{"formula": "Ag3ReBr7", "sg": "Cm, #8", "xc": "r²SCAN+rVV10", "electron effective mass [m_e]": 2.50}
{"formula": "Cs3K2YF9", "sg": "P-3m1, #164", "xc": "DFT-HSE06", "sizes of the largest moments within atomic spheres (F) [μB]": 0.34}
{"formula": "Ce3Pt3Bi4", "sg": "I-43d, #220", "xc": "r²SCAN+rVV10", "states at the Fermi level per eV per atom of its element (Ce 5d)": 0.50, "states at the Fermi level per eV per atom of its element (Ce 4f)": 1.80, "states at the Fermi level per eV per atom of its element (Pt 5d)": 0.25, "states at the Fermi level per eV per atom of its element (Bi 6s)": 0.015, "states at the Fermi level per eV per atom of its element (Bi 6p)": 0.51}
{"formula": "zinc difluoride", "sg": "P4_2/nmc, #137", "xc": "DFT-r2SCAN", "mean Bader charge (Zn) [e]": 1.53, "mean Bader charge (F) [e]": -0.76}